r2SCAN+rVV10 run on (0001) surface of ruthenium with every fcc hollow occupied by one hydrogen atom, surface Ru atom (bonded to 2 H and 9 Ru; level with the adsorbate-free surface's top heavy atom; one of 3 alike) beside reacted CH3 (turned into CH4 (with H from the slab, with no bond to the surface)), surface coverage 0.99 nm⁻² (remark: other products may be lower) finished: interatomic distance between bonded Ru and H atoms = 1.89 Å, shortest Ru-Ru bond distance = 2.60 Å, longest Ru–Ru bond = 2.72 Å
r2SCAN+rVV10 run on bare RuAl(110), surface Ru atom (bonded to H, 6 Al and 4 Ru, and to Si of the adsorbate; 0.1 Å above the adsorbate-free surface's top heavy atom; one of 2 alike) beside reacted SiH3Cl (split into SiH (on Ru), 2 × H (on Ru) and Cl (on Al and Ru)), coverage 1.00 per nm² (remark: other products may be lower) finished: interatomic distance between bonded Ru and H atoms = 1.76 Å, smallest bond length d(Ru–Al) = 2.57 Å, longest Ru–Al bond = 2.67 Å, shortest Ru-Ru bond distance = 2.94 Å, longest Ru–Ru bond = 3.06 Å, substrate–adsorbate bond distance d(Ru–Si) = 2.27 Å